First-principles data

According to HISS, V<sub>5</sub>W<sub>3</sub>Pd<sub>4</sub> [I4mm] (67% unlike-species pairs, I4mm ordering) has a calculated band gap of 0.00 eV.